DFT results

crystal	space group	system	functional	remark	result
rhombohedral perovskite LaAlO3	-	nitrogen-for-oxygen substitution adjacent to a nitrogen-for-oxygen substitution (N_O–N_O)	PBE0	-	E_bind for N_O^0 + N_O^3+ -> (N_O-N_O)^3+ (positive if bound) 3.59 eV; E_bind for N_O^0 + N_O^+ -> (N_O-N_O)^+ (positive if bound) 2.28 eV; E_bind for N_O^- + N_O^- -> (N_O-N_O)^2- (positive if bound) -0.20 eV
monoclinic ZrO2	P21/c	Ca on Zr's site next to N on O's site	r2SCAN meta-GGA	the host may rearrange around N_O(+3)	E_bind for Ca_Zr^2- + N_O^3+ -> (Ca_Zr-N_O)^+ (positive if bound) 2.10 eV